Calculations on a Ga atom (bonded to 5 O; 3.47 Å from the defect) at an O vacancy holding two H (charge +2; as one H on metal and a hydroxyl; the missing O was bonded to 2 In, 1 Ga and 1 Zn; nearest metals Ga at 1.9 Å, Zn at 2.1 Å, In at 2.3 Å, In at 2.5 Å and Zn at 3.3 Å) in a-InGaZnO4 (cooling rate 3 K/ps) with DFT-r2SCAN (remark: not checked against measurements; a learned potential made the glass; without the cell's charged background, about 0.2 eV higher per unit of positive charge; with the core hole its sign may differ) yield an initial-state contribution to the Ga 1s binding energy shift from the average over Ga atoms in the defect-free film of 0.41 eV and a defect-induced initial-state shift in the Ga 1s binding energy of the same atom of 0.11 eV.